Simulation summary

Task: estimate the HSE06 hybrid DFT result for rhombohedral MnMo₂Ti₃ in R3̄m.
Answer: heat of formation 0.37 eV/atom

Task: estimate the DFT-LDA result for hexagonal GaHfPd in P6̄m2.
Answer: heat of formation -0.73 eV/atom